First-principles data

[r²SCAN+rVV10] monoclinic PdBa6S5 (C2/m): ΔH_f = -2.09 eV atom⁻¹
[r2SCAN] orthorhombic Pt4Ba3Ge4 (Immm): smallest germanium–germanium separation d_min = 2.50 Å, minimum Pt–Ge interatomic distance = 2.55 Å, minimum Ba–Pt interatomic distance = 3.34 Å
[HSE06] orthorhombic CaLiNa2Cl5 (Cmc21): calculated E_g = 6.44 eV
[r²SCAN + SOC] monoclinic SrPdP2O8 (C2/c): valence-band spin splitting Δ_v = 0.00 meV, valence-band spin-splitting strength α_v = 0.00 eV Å, SOC-induced conduction-band spin splitting = 0.00 meV, spin-splitting strength α in the conduction band = 0.00 eV Å
[r²SCAN+rVV10] monoclinic Cd3RbBr7 (C2/m): VB1–VB2 splitting = 0.04 eV
[r2SCAN] tetragonal Zn2ZrMg (P4/mmm): elastic modulus c11 = 168 GPa, elastic modulus c12 = 17.5 GPa, elastic modulus c13 = 75.7 GPa, elastic modulus c33 = 124 GPa, elastic modulus c44 = 82.8 GPa, elastic modulus c66 = 45.6 GPa
[r2SCAN] tetragonal Cu2SrF8 (I422): mass density = 3.80 g/cm³
[r2SCAN] BaPdHfSe3 (Cmcm): principal EFG component V_zz at the Ba site = -5.18 ×10²¹ V/m², η_Q(Ba) = 0.74, magnitude of the Ba quadrupole coupling constant = 29.6 MHz, highest Ba NQR frequency = 16.1 MHz, principal EFG component V_zz at the Hf site = -8.43 ×10²¹ V/m², η_Q(Hf) = 0.91